## Ga4HgP4Se in R3m, rhombohedral, P-on-Se antisite defect, defect formation energy minimized over growth conditions
r²SCAN with HSE06 band edges results
E_f(q = +1, EF = E_VBM): 0.82 eV
E_f(q = -1, EF = E_VBM): 1.20 eV